First-principles data

PET-OMat-S (machine-learned potential) gives ordered ZnS0.75Se0.25 (P3m1) (ε_biax = +1% in the (0001) plane) a strain energy Es of 1.751 meV/atom and a mean in-plane stress (negative in compression) of 1.321 GPa.
DFT-LDA gives TaNb2CN2 (C2) (ε_biax = +3.6% in the (100) plane) a strain energy Es of 51.22 meV/atom and a mean in-plane stress (negative in compression) of 20.02 GPa.